orthorhombic Pb4GaVO8 [Cmmm], at 2 GPa by GAM -> hole mass (harmonic mean over directions) 0.455 m_e
monoclinic H2MnO2 [C2/m], -2% biaxial strain in the (001) plane by rev-vdW-DF2 -> lattice constant a 5.607 Å, lattice constant b 3.251 Å, lattice constant c 4.697 Å, density 3.450 g/cm³, mean distance to the nearest neighbour 1.218 Å, shortest distance from H to its first shell of neighbours 0.980 Å; vs measured: unstrained H2MnO2 (pyrochroite, P-3m1): density 3.3 g/cm³